Calculated properties

Al4 Mo5 N12 Re1 (Amm2) by GGA-PBEsol => formation energy per atom -0.88 eV/atom
Al12 Ba7 K1 Li1 O24 Te1 (R3m) by r2SCAN meta-GGA => formation energy per atom -3.11 eV/atom
Al4 Si1 (I4/m) by r2SCAN meta-GGA => formation energy per atom 0.12 eV/atom
As3 Fe1 (C2/c) by r2SCAN meta-GGA => formation energy per atom -0.05 eV/atom
Tl4BaV2O8 (R-3m) by r2SCAN meta-GGA => formation energy per atom -2.11 eV/atom
Ac3 C1 Sn1 (Pm3̄m) by r²SCAN+rVV10 => formation energy per atom -0.41 eV/atom
Bi2 C2 Zr3 (R3̄m) by r2SCAN meta-GGA => formation energy per atom -0.79 eV/atom
Ce1 Pt8 (R32) by r2SCAN meta-GGA => formation energy per atom -0.47 eV/atom
Ba1 Hg1 Te1 (P4/nmm) by r²SCAN+rVV10 => formation energy per atom -1.30 eV/atom
Mn2Ta5S10 (C2221) by r²SCAN+rVV10 => formation energy per atom -1.28 eV/atom
Au1 Ga1 Zr1 (P6₃mc) by r2SCAN meta-GGA => formation energy per atom -0.69 eV/atom
As1 Rh2 Th1 (Cmcm) by r²SCAN+rVV10 => formation energy per atom -0.98 eV/atom
MgSc2O4 (Fd-3m) by r²SCAN+rVV10 => formation energy per atom -3.62 eV/atom
Cd2 N3 Ta1 (Cmc2₁) by r2SCAN meta-GGA => formation energy per atom -0.44 eV/atom
Hf5Te3 (P63/mcm) by r2SCAN meta-GGA => formation energy per atom -0.30 eV/atom
Ca1 Fe1 Ni14 O16 (Cmmm) by r²SCAN+U => formation energy per atom -1.36 eV/atom